Simulation summary

Calculations on a Si-on-Al substitution complexed with a Hf-on-Al substitution (Si_{Al}–Hf_{Al}) in θ-Al2O3 (charge 0, Cs symmetry, atom: the defect's Si, with 4 O as neighbours) with RPBE at r2SCAN's lattice yield a highest single-atom vibrational wavenumber with all other atoms frozen of 513 cm^-1.